Simulation summary

CaNiAl9 (space group P63/mmc) | DFT-r2SCAN | D(E_F) 0.29 per eV per atom
hexagonal Sc4GaAlN2 (space group P-6m2) | DFT-r2SCAN | D(E_F) 0.53 per eV per atom